Simulation summary

Compound	Symmetry	Case	measured	Theory	Result
rhombohedral Bi1 Ga1 O1	R-3m	-	-	r²SCAN+rVV10	lattice constant a 3.320 Å; length of lattice vector c 34.16 Å; theoretical density 9.004 g/cc; mean nearest-neighbour (NN) spacing 2.393 Å
I	I4/mmm	at 6 GPa	I2 (rhombic, Cmce) at ambient pressure: density 4.93 g/cm³	r²SCAN+D3(BJ)	lattice constant a 3.112 Å; length of lattice vector c 6.516 Å; theoretical density 6.678 g/cc; mean nearest-neighbour (NN) spacing 3.112 Å; shortest I–neighbor distance in the first coordination shell 3.112 Å; maximum first-shell I–neighbour separation r_max 3.112 Å
Ti5CrMn6	Immm	+3% uniaxial strain along [010]	-	r2SCAN meta-GGA	lattice constant a 4.126 Å; cell parameter along the b axis 6.046 Å; length of lattice vector c 12.31 Å; theoretical density 6.713 g/cc; mean nearest-neighbour (NN) spacing 2.504 Å; shortest Ti–neighbor distance in the first coordination shell 2.501 Å
tetragonal S4 Sc5 Si1	I4/m	-	-	DFT (PBEsol)	lattice constant a 8.228 Å; length of lattice vector c 5.201 Å; theoretical density 3.595 g/cc; mean nearest-neighbour (NN) spacing 2.586 Å